DFT results

Formula, Space group, Functional, E_f [eV per atom]
NaLi₂SbCl₆, #146, r2SCAN, -1.6
Ti₂Fe₁₂P₇, #174, r2SCAN, -0.5
Li₄TcH₆, #15, r2SCAN, -0.3
Mg₂Cu₃Zn, #194, r2SCAN, -0.2
Sc₃MnGa₃, #12, r2SCAN, -0.6
LaYNi₂Al₄, #38, r2SCAN, -0.6
Mg₂InTi₃S₈, #166, r2SCAN, -1.4
Ti₅Ta, #8, r2SCAN, 0.1